Computed values

formula & case & method & remark & BDE(0 K) [eV] \\
\hline
gas-phase dissociation Y(iPr-fmd)2 → Y(iPr-fmd) + iPr-fmd & iPr-fmd: N,N'-diisopropylformamidinato & PBE0-D3(BJ)//ωB97X-D3(BJ) & not checked against measurements & 4.77 \\
the gas-phase dissociation SnMe3(dmae) → SnMe3 + dmae & dmae: 2-dimethylaminoethoxo & B2GP-PLYP-D3(BJ)//ωB97X-D3(BJ) & not checked against measurements & 3.73 \\
reaction OsI3(g) → OsI2(g) + I(g) & - & r2SCAN-D4//ωB97X-D3(BJ) & not checked against measurements & 2.48 \\
the gas-phase dissociation SiF2(NEtMe) → SiF2 + NEtMe & - & CCSD(T)//ωB97X-D3(BJ) & not checked against measurements & 2.03 \\